Simulation summary

We ran PBEsol ΔSCF on r2SCAN+rVV10 geometries on an F atom (bonded to C; one of 6 alike) of intact adsorbed hexafluoroacetylacetone (enol) on hydroxylated (1̄11) facet of m-HfO₂ bearing 2.3 terminal and 2.3 bridging OH groups plus 2.3 adsorbed H₂O per nm² (coverage 0.76 per nm²) (remark: not checked against measurements; at best metastable, as a reacted form is lower; a bond of the surface opens) and found that its core-level F 1s binding-energy shift relative to F bonded to C in gaseous Hhfac, a mean over 6 such atoms is -1.83 eV.